Compound, Symmetry, Method, Result
ZrPdSb, Pnma, DFT (r2SCAN), shear modulus μ 35 GPa; elastic modulus 97 GPa
Zr₂PtSi₂, C2/m, DFT (r2SCAN), B0 170 GPa